{"formula": "alpha-ZnAl2S4", "case": "neutral Zn vacancy (V_Zn), Zn-rich", "xc": "r2SCAN meta-GGA", "defect formation energy [eV]": 4.53}
{"formula": "Ba2NiSi3", "sg": "#189", "case": "neutral Ba vacancy (V_Ba), 3f position, fractional coordinates 0.29, 0, 0, Ba-rich chemical potential", "xc": "r2SCAN meta-GGA", "defect formation energy [eV]": 2.12}
{"formula": "Ba3W2O9", "sg": "R-3m", "case": "neutral O vacancy, site 9e at 0.5 0 0, O-rich", "xc": "r2SCAN meta-GGA", "defect formation energy [eV]": 5.67}
{"formula": "Hg2Cd2ZnTe5", "sg": "#119", "case": "neutral Te vacancy (V_Te), 2c site (0, 0.5, 0.25), under Te-rich conditions", "xc": "r2SCAN+rVV10", "remark": "ends as Hg on Te's site beside a vacancy of Hg", "defect formation energy [eV]": 1.34}